{"formula": "Cd5Ga2Se8", "sg": "I-4m2", "xc": "r²SCAN+rVV10", "first-neighbor distance r(Ga–Se) [Å]": 2.39, "first-neighbor distance r(Cd–Se) [Å]": 2.61}
{"formula": "Rb2MnSiTe4", "sg": "I-42m", "xc": "r²SCAN+rVV10", "first-neighbor distance r(Si–Te) [Å]": 2.54, "first-neighbor distance r(Mn–Te) [Å]": 2.77, "shortest Rb–Rb bond length [Å]": 3.53}
{"formula": "CaSnF4", "sg": "P4/mmm", "xc": "DFT (r2SCAN)", "first-neighbor distance r(Ca–F) [Å]": 2.39, "first-neighbor distance r(Sn–F) [Å]": 2.49}
{"formula": "ordered SrIn1.5Ga2.5", "sg": "P-4m2", "xc": "DFT (r2SCAN)", "shortest Ga–Ga bond length [Å]": 2.65, "first-neighbor distance r(In–Ga) [Å]": 2.66, "shortest In–In bond length [Å]": 2.86, "first-neighbor distance r(Sr–Ga) [Å]": 3.45}
{"formula": "Ca2Au3Al4Si", "sg": "P-4m2", "xc": "DFT (r2SCAN)", "first-neighbor distance r(Au–Al) [Å]": 2.49, "first-neighbor distance r(Al–Si) [Å]": 2.59, "first-neighbor distance r(Ca–Al) [Å]": 3.26}
{"formula": "Zr3TaCo8", "sg": "R3m", "xc": "DFT (r2SCAN)", "shortest Co–Co bond length [Å]": 2.42, "first-neighbor distance r(Ta–Co) [Å]": 2.79, "first-neighbor distance r(Zr–Co) [Å]": 2.80}
{"formula": "ScHf2P3", "sg": "Pnma", "xc": "DFT (r2SCAN)", "first-neighbor distance r(Hf–P) [Å]": 2.61, "first-neighbor distance r(Sc–P) [Å]": 2.62}
{"formula": "Ir4CuAl5", "sg": "P4/mmm", "xc": "DFT (r2SCAN)", "first-neighbor distance r(Cu–Al) [Å]": 2.56, "first-neighbor distance r(Ir–Al) [Å]": 2.59}
{"formula": "C4H12AlLi", "sg": "P21/c", "xc": "r²SCAN+rVV10", "first-neighbor distance r(C–H) [Å]": 1.10, "first-neighbor distance r(Al–C) [Å]": 2.00, "first-neighbor distance r(Li–C) [Å]": 2.21}
{"formula": "CaTi4Rh5", "sg": "P4/mmm", "xc": "DFT (r2SCAN)", "first-neighbor distance r(Ti–Rh) [Å]": 2.55, "shortest Ca–Ca bond length [Å]": 3.08}
{"formula": "SrAg6Au6", "sg": "Immm", "xc": "DFT (r2SCAN)", "shortest Au–Au bond length [Å]": 2.76, "shortest Ag–Ag bond length [Å]": 2.77, "first-neighbor distance r(Ag–Au) [Å]": 2.78, "first-neighbor distance r(Sr–Ag) [Å]": 3.39}
{"formula": "Zn3In4", "sg": "P6/mmm", "xc": "DFT (r2SCAN)", "shortest Zn–Zn bond length [Å]": 2.58, "shortest In–In bond length [Å]": 2.98, "first-neighbor distance r(Zn–In) [Å]": 3.05}
{"formula": "PtCd2Ga", "sg": "P63/mmc", "xc": "DFT (r2SCAN)", "first-neighbor distance r(Pt–Ga) [Å]": 2.53, "shortest Cd–Cd bond length [Å]": 2.88}
{"formula": "Rb3Tl3SrBr8", "sg": "R-3m", "xc": "r²SCAN+rVV10", "first-neighbor distance r(Sr–Br) [Å]": 3.05, "first-neighbor distance r(Tl–Br) [Å]": 3.32, "first-neighbor distance r(Rb–Br) [Å]": 3.39}
{"formula": "MnIrGe", "sg": "Pnma", "xc": "DFT (r2SCAN)", "first-neighbor distance r(Ir–Ge) [Å]": 2.42, "first-neighbor distance r(Mn–Ge) [Å]": 2.73}
{"formula": "Ce2AlTaN5", "sg": "Cmc21", "xc": "DFT (r2SCAN)", "first-neighbor distance r(Al–N) [Å]": 1.86, "first-neighbor distance r(Ta–N) [Å]": 2.02, "first-neighbor distance r(Ce–N) [Å]": 2.34}
{"formula": "Nb2VFe3", "sg": "P63/mmc", "xc": "DFT (r2SCAN)", "shortest Fe–Fe bond length [Å]": 2.41, "first-neighbor distance r(V–Fe) [Å]": 2.48, "first-neighbor distance r(Nb–V) [Å]": 2.86}
{"formula": "NaH2As3O9", "sg": "P-1", "xc": "DFT (r2SCAN)", "first-neighbor distance r(H–O) [Å]": 0.98, "first-neighbor distance r(As–O) [Å]": 1.62, "first-neighbor distance r(Na–O) [Å]": 2.32}
{"formula": "BiFe(AsO4)2", "sg": "I-4m2", "xc": "r²SCAN+U", "first-neighbor distance r(As–O) [Å]": 1.69, "first-neighbor distance r(Fe–O) [Å]": 2.22, "first-neighbor distance r(Bi–O) [Å]": 2.32}
{"formula": "Ba12Pt5Ag", "sg": "C2/m", "xc": "r²SCAN+rVV10", "first-neighbor distance r(Ba–Pt) [Å]": 3.11, "first-neighbor distance r(Ba–Ag) [Å]": 3.30}
{"formula": "Ba2CaFeO6", "sg": "Fm-3m", "xc": "r²SCAN+U", "first-neighbor distance r(Fe–O) [Å]": 1.85, "first-neighbor distance r(Ca–O) [Å]": 2.27, "first-neighbor distance r(Ba–O) [Å]": 2.92}
{"formula": "Zn(HSO4)2", "sg": "P21/c", "xc": "DFT (r2SCAN)", "first-neighbor distance r(H–O) [Å]": 0.99, "first-neighbor distance r(S–O) [Å]": 1.45, "first-neighbor distance r(Zn–O) [Å]": 2.06}
{"formula": "La2Pd2Pb", "sg": "P4/mbm", "xc": "DFT (r2SCAN)", "shortest Pd–Pd bond length [Å]": 2.80, "first-neighbor distance r(La–Pd) [Å]": 2.98, "first-neighbor distance r(Pd–Pb) [Å]": 3.18}
{"formula": "C8H7Cl4N2O2", "sg": "P21/m", "xc": "r²SCAN+rVV10", "first-neighbor distance r(H–N) [Å]": 1.02, "first-neighbor distance r(C–H) [Å]": 1.09, "first-neighbor distance r(C–N) [Å]": 1.15, "first-neighbor distance r(C–O) [Å]": 1.26, "shortest C–C bond length [Å]": 1.37, "first-neighbor distance r(C–Cl) [Å]": 1.71}
{"formula": "InTiI4", "sg": "C2/m", "xc": "r²SCAN+U+rVV10", "first-neighbor distance r(Ti–I) [Å]": 2.78, "first-neighbor distance r(In–I) [Å]": 3.33}
{"formula": "ordered TlIn1.5Ga0.5I3", "sg": "C2/m", "xc": "r²SCAN+rVV10", "first-neighbor distance r(Ga–I) [Å]": 3.26, "first-neighbor distance r(In–I) [Å]": 3.39, "first-neighbor distance r(Tl–I) [Å]": 3.43}
{"formula": "Mn2Rh3Sb", "sg": "P-3m1", "xc": "DFT (r2SCAN)", "first-neighbor distance r(Mn–Rh) [Å]": 2.64, "first-neighbor distance r(Rh–Sb) [Å]": 2.69}
{"formula": "Sr6RhIr", "sg": "C2/m", "xc": "r²SCAN+rVV10", "first-neighbor distance r(Sr–Ir) [Å]": 2.93, "first-neighbor distance r(Sr–Rh) [Å]": 2.94}
{"formula": "Y2RhPd3Ga4", "sg": "P-4m2", "xc": "DFT (r2SCAN)", "first-neighbor distance r(Pd–Ga) [Å]": 2.44, "first-neighbor distance r(Rh–Ga) [Å]": 2.48, "first-neighbor distance r(Y–Pd) [Å]": 3.19}
{"formula": "La4Co3O9", "sg": "Pnma", "xc": "r²SCAN+U", "first-neighbor distance r(Co–O) [Å]": 1.94, "first-neighbor distance r(La–O) [Å]": 2.32}
{"formula": "EuCo8P5", "sg": "Pmmn", "xc": "DFT (r2SCAN)", "first-neighbor distance r(Co–P) [Å]": 2.12, "first-neighbor distance r(Eu–P) [Å]": 3.02}
{"formula": "NaUPd6", "sg": "P4/mmm", "xc": "DFT (r2SCAN)", "shortest Pd–Pd bond length [Å]": 2.84, "first-neighbor distance r(U–Pd) [Å]": 2.84, "first-neighbor distance r(Na–Pd) [Å]": 2.86}